We ran HSE06 on r²SCAN geometries on a Zn atom (bonded to 5 O; 2.51 Å from the defect) at interstitial H (charge +1; as a hydroxyl; nearest metals Zn at 2.4 Å, Zn at 2.5 Å, Zn at 2.6 Å, Ga at 2.6 Å and In at 2.6 Å) in a-InGaZnO₄ (cooling rate 270 K/ps) (remark: such values missed their lab check; a learned potential made the glass) and found that its C_Q (e²qQ/h) of ⁶⁷Zn is 15.3 MHz.